Computed values

* VPtSe₄, two-dimensional structure: PBEsol (remark: doubtful: the moment doesn't fit the electron count, so bands are partly filled on this k-mesh) largest local spin magnetic moment μ_spin 0.894 Bohr magnetons
* NpAs2 (space group P4/nmm), neutral As interstitial, 24-atom cell: HSE06 DOS near E_F (about ±0.4 eV) 0.328 states/eV per atom, spin polarisation near the Fermi level 11.24 %, total spin moment m_s of the cell 26.79 Bohr magnetons, largest local spin magnetic moment μ_spin 3.323 Bohr magnetons